Simulation summary

hydroxylated monoclinic HfO2(001) surface (7.6 bridging OH/nm²), surface Hf atom (bonded to 7 O; 1.4 Å below the adsorbate-free surface's top heavy atom) beside reacted XeF2 (split into Xe (with no bond to the surface) and 2 × F (on Hf)), coverage = 0.95/nm2 / HSE06 ΔSCF on r²SCAN+rVV10 geometries (remark: its lab check passed, but had no case like this; other products may be lower; less sure for a transition metal in a compound) / ΔEB(Hf 4f7/2) relative to the substrate line: -0.27 eV